Calculated properties

Calculations on SnGeSeTe (space group Pm, no. 6) with r²SCAN+rVV10 yield a volume per atom of 28.1 Å³/atom. Calculations on CdMg3Se2S2 (space group Pm) (2 + 2 superlattice) with WC yield a volume per atom of 25.4 Å³/atom. Calculations on Sn2SeS (space group Pmc2_1, no. 26) with rev-vdW-DF2 yield a volume per atom of 26.1 Å³/atom. Calculations on Li2TaSbS6 (space group R3) (2 + 2 superlattice) with DFT-PBEsol yield a volume per atom of 19.1 Å³/atom.